Computed values

Al4In4As3Sb5 in Cm, neutral arsenic antisite on the aluminum site (next to 4 Sb), 48-atom cell, from the pure elements | MACE-MPA-0+D3(BJ) (machine-learned potential) | energy of formation 1.1 eV
Al2AsSb in R3m, neutral hydrogen interstitial, 28-atom cell, from the pure elements | revPBE+D3(BJ) (remark: doubtful: it includes the strain energy of another functional's geometry) | energy of formation 0.8 eV